Crystal, Symmetry, Theory, Total magnetic moment per atom [μ_B/atom]
AlGe4, I41/a, r2SCAN, 0.00
BaMgSe2, Pnma, r2SCAN+rVV10, 0.00
LaVP2, P4/nmm, r2SCAN+rVV10, 0.50
orthorhombic Zn₃PtO₅, Pca2₁, r2SCAN, 0.00